Formula  Symmetry  Functional  Result
Pb2AsAt  R-3m  r2SCAN+rVV10  states at the Fermi level 0.045 per eV per atom
Cs2MgCdBr6  R-3m  r2SCAN+rVV10  volume 32 Å³ per atom